Computed values

Calculations on an anatase cell of 8 TiO2 units in which gallium replaces 2 of the titanium atoms and chlorine replaces 2 of the oxygen atoms (lowest-energy config. found, stress σ = 0, s.g. P21, ideal anatase axes a ≤ b) with PBEsol (remark: not checked against measurements; the anatase cell is probably only metastable) yield a lattice constant a of 3.808 Å, a lattice constant b of 3.808 Å, a lattice constant c of 10.529 Å, a volume per formula unit of 38.06 Å³ and a largest deviation of a cell angle from 90° of 3.1 degrees.
With RPBE, we obtain for D022-Ga3Ti a lattice constant a of 3.840 Å and a lattice constant c of 8.902 Å. In the lab, it shows a = 3.789, c = 8.734 Å (D022).
Calculations on zinc- and titanium-codoped wurtzite AlN, with 16.7% and 16.7% of cation sites occupied, respectively (σ = 0, single SQS configuration, Al32Zn8Ti8N48) with r2SCAN+rVV10 (remark: not checked against measurements) yield a lattice constant a of 3.164 Å and a lattice constant c of 5.029 Å.
Calculations on a random bcc W0.75Re0.25 alloy with r2SCAN yield a lattice constant a of 3.150 Å, a mean Re-Re bond length of 2.757 Å, a mean Re-W bond length of 2.723 Å and a mean W-W bond length of 2.728 Å.